Calculated properties

Crystal; Space group; System; Functional; Remark; Ionization potential [eV]
In2Ga2S3Te; Cm; two-dimensional crystal, 1 monolayer; HSE06@PBE; -; 5.85
CrSiTe3; -; sheet; DFT (LDA); -; 5.25
(010) HfSnO4 surface; Cmmm; 6.9 Å slab; DFT (PBEsol); -; 7.46
FeSe2; Pa-3; (001) surface, 8.6 Å film; DFT (r2SCAN); doubtful; 5.05
(100) TiWO5 surface; Pmn2_1; 3.8 Å slab; DFT (r2SCAN); -; 7.29
In2SbCl; P-6m2; two-dimensional crystal, 1 monolayer; hybrid DFT (HSE06); -; 5.00
(0001) phenacite-type trigermanium tetranitride surface; -; 7.7 Å slab; revPBE+D3(BJ); -; 5.86
FeAsS; P21/c; (010) surface, 14.0 Å film; DFT (PBEsol); doubtful; 4.77
anhydrite (anhydrous calcium sulfate); Cmcm; (100) surface, 10.5 Å slab; PBEsol0; -; 9.08
argutite (germanium(IV) oxide); -; (001) surface, 7.2 Å slab; DFT (r2SCAN); -; 7.32
HfPt3S3Se5; Pm; two-dimensional crystal, 1 monolayer; r2SCAN+D3(BJ); doubtful; 5.62
GeTiO3; -; two-dimensional crystal; HSE03; -; 6.20